We ran one-shot HSE06 on r²SCAN+rVV10 orbitals and geometries on a substrate-free cubic CeO$_{2}$ film (Fm-3m fluorite phase, (111) orientation, 6 cation layers) (1x2 cell, bare film, Zr-doped at 1 Ce sites, cell area 102 Å², dopants in the 2nd cation layer) (remark: not checked against measurements) and found that its solution energy (taking up monoclinic ZrO2 and giving off fluorite CeO2) is 0.618 eV per Zr.
We ran r²SCAN on r²SCAN+rVV10 geometries on an unsupported (110) slab of rutile TiO$_{2}$ (space group P42/mnm) containing 6 cation layers (dopants in the surface cation layer: 1 Zr for Ti in a bare 2×1 cell of 38 Å²) (remark: not checked against measurements) and found that its solution energy (taking up monoclinic ZrO2 and giving off rutile TiO2) is 0.762 eV per Zr and its dopant-induced shift in the vacuum-level step ΔE$_{vac}$ (dopant side minus far side) is -0.33 eV.